Computed values

corundum-type In2S3; r2SCAN; centroid of the In-projected phonon DOS: 114 cm-1; centroid of the S-projected phonon DOS: 239 cm-1
B2 PdMg; r2SCAN; centroid of the Mg-projected phonon DOS: 253 cm-1; centroid of the Pd-projected phonon DOS: 109 cm-1